Simulation summary

According to optB88-vdW, Ta3AgAu (No. 107) (remark: doubtful: it includes the strain energy of another functional's geometry) has a mixing energy relative to Ta3Au2 and Ta3Ag2 in the I4/mmm structure of -4.255 meV per atom.

At the optB88-vdW level, Ta6Ag3Au (No. 38) (remark: doubtful: it includes the strain energy of another functional's geometry) shows a mixing energy relative to Ta3Au2 and Ta3Ag2 in the I4/mmm structure of -6.030 meV per atom.